DFT results

## bilayer of boron phosphide on MoSSe (S-Mo-Se from the bottom) with its upper layer shifted 7/12 of the cell's long diagonal from AbA Ab stacking, sites lettered from the bottom, anions in capitals, strained to a common lattice, AbA Bc is at 1/3
r²SCAN+rVV10 results
remark: not checked against measurements
energy referenced to the AbA Bc stacking configuration: 35.90 meV per unit cell
spacing of the atomic planes bounding the van der Waals gap: 3.714 Å
electrostatic potential jump from the vacuum below to the vacuum above: 865.5 mV

## TiB2 [P6/mmm], Mn on Ti's site
RPBE on r²SCAN geometries results
atomic magnetic moment of manganese: 2.67 μ_B

## B-O bond cleavage in the borosilicate glass cluster model BF$_{2}$-OSi(OH)$_{3}$ by HF together with HCl in aqueous solution, explicit solvation by 3 extra waters, 1 molar etchant in preassociated form, associative channel, distinct from the lowest channel identified
r²SCAN-D4/SMD//B3LYP-D4 results
remark: this method missed its lab check; rough, as a constrained structure stands in for a saddle
ΔG‡ at 25 °C (maximum rise in G from the reactants or any prior minimum): 74.2 kJ/mol

## amorphous mixed oxide of indium, gallium and zinc in the atomic proportions 3:1:2, O atom (neighbours Zn at 1.95 Å (which has 4 O), Ga at 1.96 Å (5 O), Zn at 1.97 Å (4 O), Zn at 2.07 Å (4 O)), undefected host, quenched structure no. 7, broadening width 1 eV, energies corrected to reproduce the experimental peak in ZnO
r²SCAN with half a core hole results
remark: such values missed their lab check; a learned potential made the glass
O K-edge XANES onset energy at σ = 0.25 Mb: 532.64 eV
O K-edge XAS centroid (528–548 eV): 539.05 eV
E$_{peak}$ (O K-edge XAS, peak 1 of 4): 535.1 eV
O K-edge NEXAFS peak energy (2nd peak out of 4): 537.8 eV
hν at O K-edge XAS peak 3 of 4: 542.7 eV
oxygen K-edge absorption peak energy (4th of 4 peaks): 546.5 eV